Simulation summary

Task: estimate the harmonic transition-state theory on RPBE//rev-vdW-DF2 result for the reaction Ru(tmm)(CO)3* + O* → Ru(CH2C(CH)CH2)(CO)3* + OH* on Ru(10-11) (tmm: trimethylenemethane).
Answer: base-10 logarithm of the per-site forward rate constant in s⁻¹ at 200 °C and unit coverages -0.7, base-10 logarithm of the per-site forward rate constant in s⁻¹ at 300 °C and unit coverages 1.7, base-10 logarithm of the per-site forward rate constant in s⁻¹ at 400 °C and unit coverages 3.5 and log10 kb (s⁻¹ per site, unit coverages) at 300 °C 0.2

Q: What does harmonic transition-state theory on rev-vdW-DF2 give for Si2H6* + F* → SiH3SiH2* + HF* on Mo(110) (10.7 F/nm² precoverage) (simulation cell of 1.12 nm² in the surface plane) (remark: this method missed its lab check on clean surfaces' barriers; the layer rearranges into a higher form than its reference, and a lower one may exist; an adsorbed state may be short-lived; it may split as it lands; the layer has a lower arrangement that the search missed; a lower minimum lies just before the saddle)?
A: The base-10 logarithm of the per-site forward rate constant in s⁻¹ at 200 °C and unit coverages is 3.2, the base-10 logarithm of the per-site forward rate constant in s⁻¹ at 300 °C and unit coverages is 4.8 and the base-10 logarithm of the per-site forward rate constant in s⁻¹ at 400 °C and unit coverages is 5.9.

Q: What does harmonic transition-state theory on r2SCAN+rVV10//rev-vdW-DF2 give for the reaction AlH(CH3)F* → AlHF* + CH3* on Al/Ir-terminated IrAl(110) (remark: the same calculation in rev-vdW-DF2 missed its lab check on barriers; a bond is so stretched that an adsorbate may be little more than its pieces)?
A: The log10 kf(200 °C) in s⁻¹ is 3.0, the log10 kf(300 °C) in s⁻¹ is 4.6, the log10 kf(400 °C) in s⁻¹ is 5.8 and the log10 kb (s⁻¹ per site, unit coverages) at 300 °C is 5.9.

Task: estimate the harmonic transition-state theory on optB88-vdW//rev-vdW-DF2 result for the surface reaction Mo(NH)(PF3)2(ads) → Mo(PF3)2(ads) + NH(ads) on Mo/N-terminated β-Mo2N(001) (remark: the same calculation in rev-vdW-DF2 missed its lab check on barriers).
Answer: log10 kf(200 °C) in s⁻¹ 8.5, log10 kf(300 °C) in s⁻¹ 9.3, log10 kf(400 °C) in s⁻¹ 9.9 and log10 kb (s⁻¹ per site, unit coverages) at 300 °C 8.4

Task: estimate the harmonic transition-state theory on rev-vdW-DF2 result for SiF* → F* + Si* on W(110) (remark: this method missed its lab check on barriers).
Answer: log10 kf(200 °C) in s⁻¹ 2.5, log10 kf(300 °C) in s⁻¹ 4.3, log10 kf(400 °C) in s⁻¹ 5.5 and log10 kb (s⁻¹ per site, unit coverages) at 300 °C 6.9

Q: What does harmonic transition-state theory on optB88-vdW//rev-vdW-DF2 give for the reaction TiBr4* → TiBr3* + Br* on Si-terminated C49-TiSi2(021) (axes a < c < b) (remark: the same calculation in rev-vdW-DF2 missed its lab check on barriers; DFT didn't follow the whole path)?
A: The log10 kf(200 °C) in s⁻¹ is 11.6, the log10 kf(300 °C) in s⁻¹ is 11.8, the log10 kf(400 °C) in s⁻¹ is 11.8 and the log₁₀ of the surface reaction probability per collision from the gas phase at 300 °C is -0.1.

Task: estimate the harmonic transition-state theory on RPBE//rev-vdW-DF2 result for H* + Ti(C2H5)I3* → C2H6* + TiI3* on Al-terminated Al3Ti(110).
Answer: base-10 logarithm of the per-site forward rate constant in s⁻¹ at 200 °C and unit coverages 6.4, base-10 logarithm of the per-site forward rate constant in s⁻¹ at 300 °C and unit coverages 7.7, base-10 logarithm of the per-site forward rate constant in s⁻¹ at 400 °C and unit coverages 8.6 and log10 kb (s⁻¹ per site, unit coverages) at 300 °C -3.4

Q: What does harmonic transition-state theory on r2SCAN+rVV10//rev-vdW-DF2 give for the Cl dissociation step SiClN(C(CH3)(NCH(CH3)2))(CH(CH3)2)(ad) → SiN(C(CH3)(NCH(CH3)2))(CH(CH3)2)(ad) + Cl(ad) on the Ni/Si-terminated NiSi(111) slab (remark: the same calculation in rev-vdW-DF2 missed its lab check on barriers; the surface itself rearranges)?
A: The log10 kf(200 °C) in s⁻¹ is 9.8, the log10 kf(300 °C) in s⁻¹ is 10.4 and the log10 kf(400 °C) in s⁻¹ is 10.8.

Q: What does harmonic transition-state theory on RPBE//rev-vdW-DF2 give for the reaction CCC* → C2* + C* on the Si-terminated tetragonal MoSi2(112) surface (remark: the surface itself rearranges)?
A: The log10 kf(200 °C) in s⁻¹ is -6.3, the log10 kf(300 °C) in s⁻¹ is -2.9, the log10 kf(400 °C) in s⁻¹ is -0.6 and the log10 kb (s⁻¹ per site, unit coverages) at 300 °C is 6.7.

Task: estimate the harmonic transition-state theory on rev-vdW-DF2 result for Ir(C2H4)Cl2* → IrCl2* + C2H4* on Ir(111) (remark: this method missed its lab check on barriers).
Answer: log10 kf(200 °C) in s⁻¹ 8.4, log10 kf(300 °C) in s⁻¹ 9.2 and log10 kf(400 °C) in s⁻¹ 9.7

Task: estimate the harmonic transition-state theory on optB88-vdW//rev-vdW-DF2 result for the reaction Al(hfac)(CH3)* → Al(hfac)* + CH3* on Al-terminated θ-CuAl2(001) (hfac: hexafluoroacetylacetonate) (remark: the same calculation in rev-vdW-DF2 missed its lab check on barriers).
Answer: log10 kf(200 °C) in s⁻¹ -5.1, log10 kf(300 °C) in s⁻¹ -2.0, log10 kf(400 °C) in s⁻¹ 0.2 and log10 kb (s⁻¹ per site, unit coverages) at 300 °C 6.6

Task: estimate the harmonic transition-state theory on rev-vdW-DF2 result for the reaction CH3NH* → CH3N* + H* on Al/Sc-terminated Al3Sc(111) (remark: this method missed its lab check on barriers).
Answer: log10 kf(200 °C) in s⁻¹ 6.2, log10 kf(300 °C) in s⁻¹ 7.4, log10 kf(400 °C) in s⁻¹ 8.2 and log10 kb (s⁻¹ per site, unit coverages) at 300 °C 0.2

Task: estimate the harmonic transition-state theory on rev-vdW-DF2 result for SiH3(ads) → SiH2(ads) + H(ads) on Si-terminated NbSi2(10-12) (remark: this method missed its lab check on barriers).
Answer: log10 kf(200 °C) in s⁻¹ 12.4, log10 kf(300 °C) in s⁻¹ 12.5, log10 kf(400 °C) in s⁻¹ 12.6 and log10 kb (s⁻¹ per site, unit coverages) at 300 °C 8.8

Task: estimate the harmonic transition-state theory on r2SCAN+rVV10//rev-vdW-DF2 result for the reaction CH3NHC* → CH2NHC* + H* on Si-terminated CoSi2(111) (remark: the same calculation in rev-vdW-DF2 missed its lab check on barriers).
Answer: log10 kf(200 °C) in s⁻¹ -3.2, log10 kf(300 °C) in s⁻¹ -0.5, log10 kf(400 °C) in s⁻¹ 1.3 and log10 kb (s⁻¹ per site, unit coverages) at 300 °C -0.8

Task: estimate the harmonic transition-state theory on r2SCAN+rVV10//rev-vdW-DF2 result for the reaction CH2C* + O* → CHC* + OH* on the Co(0001) surface (remark: the same calculation in rev-vdW-DF2 missed its lab check on barriers).
Answer: base-10 logarithm of the per-site forward rate constant in s⁻¹ at 200 °C and unit coverages 2.0, base-10 logarithm of the per-site forward rate constant in s⁻¹ at 300 °C and unit coverages 3.9, base-10 logarithm of the per-site forward rate constant in s⁻¹ at 400 °C and unit coverages 5.3 and log10 kb (s⁻¹ per site, unit coverages) at 300 °C 1.0

Task: estimate the harmonic transition-state theory on optB88-vdW//rev-vdW-DF2 result for AlCl3I(ads) → AlCl2I(ads) + Cl(ads) on Al-terminated Al3Ta(110) (remark: the same calculation in rev-vdW-DF2 missed its lab check on barriers).
Answer: log10 kf(200 °C) in s⁻¹ 5.1, log10 kf(300 °C) in s⁻¹ 6.4, log10 kf(400 °C) in s⁻¹ 7.3 and log10 kb (s⁻¹ per site, unit coverages) at 300 °C 0.1